Simulation summary

compound & space group & case & functional & calculated band gap [eV] \\
\hline
In$_5$Ga$_3$Te$_4$Se$_4$ & P3m1, No. 156 & at p = 6 GPa & HSE06+D3 & 0.85 \\
Ge$_2$Sn$_2$STe$_3$ & P4mm, No. 99 & - & PBEsol & 0.22 \\
CH$_7$N$_7$O$_4$ & Pc, No. 7 & at p = 4 GPa & rVV10 & 1.49 \\
Ni$_2$AgPb & P4/mmm, No. 123 & - & PBEsol & 0.00 \\
SnPbGe4Si10 & Amm2 & +1.5% biaxial strain in the (010) plane, other dimensions held & r2SCANh & 0.97 \\
CsLaSeTe & R3m, No. 160 & constrained to the CsLaSTe lattice & HSE06 & 2.25 \\
Ba$_4$AgAu$_2$Bi & R3m, No. 160 & R3m configuration, 75% heteroatomic pairs & HSE06 & 0.00 \\
AlGaTe$_2$ & Cm, No. 8 & - & HSE06+D3 & 1.38 \\
Ti4MoCu3 & P4/mmm & -2.4% uniaxial strain along [100] & r2SCAN & 0.00 \\
HfNbO4 & Pc & - & r2SCAN & 0.00 \\
Ca2Au2STeF2 & P4mm & - & HSE06 & 0.85 \\
Hf$_3$Ta$_4$TiSi$_4$ & Amm2, No. 38 & under biaxial strain of +2% in the (001) plane & r2SCAN+SOC & 0.00 \\
Li$_4$HF$_3$ & Pm-3m, No. 221 & +1.5% uniaxial strain parallel to [111] & TPSSh & 8.26 \\
C$_6$H$_6$In$_2$F$_2$S$_4$ & P-1, No. 2 & at p = 1 GPa & rVV10 & 2.84 \\
FeC$_6$Sn$_2$N$_6$ & P-3, No. 147 & - & RS-DDH & 5.36 \\
GaBP2 & R3m & - & r2SCAN0 & 2.04 \\